DFT results

| Compound | System | Theory | Remark | Isotropic hyperfine parameter a(⁶⁹Ga) [MHz] | Dipolar hyperfine coupling T(⁶⁹Ga) (A∥ = A_iso + 2T) [MHz] |
|---|---|---|---|---|---|
| hexagonal gallium nitride | Fe at the Ga position adjacent to an interstitial H atom, charge 0, spin 2, about Cs symmetry, nucleus: Ga with 4 N at 1.93 to 1.95 Å, 3.24 Å from the atom with the most spin, mean of 2 alike | r²SCAN on HSE06 geometries | the isotropic part lacks core polarization; in a test radical the isotropic part was over 25% off the all-electron value | 15.5 | 1.32 |